First-principles data

formula, system, method, remark, thermochemical threshold energy at 0 K [eV]
gas-phase negative ion formation via e⁻ + HNiPr2 → NiPr2⁻ + H, parent molecule: diisopropylamine, ωB97M-V//ωB97X-D3(BJ), not checked against measurements, 3.23
gas-phase negative ion formation via e⁻ + B(O)H → BO⁻ + H, -, B2GP-PLYP-D3(BJ)//ωB97X-D3(BJ), not checked against measurements, 2.27